DFT results

PBEsol+DMFT run on orthorhombic Ta2Ru3Co3 (Pmm2, #25) finished: maximum PM-phase persistent d-shell moment = 0.341 μB, highest instantaneous on-site magnetic moment of the d electrons = 1.523 μB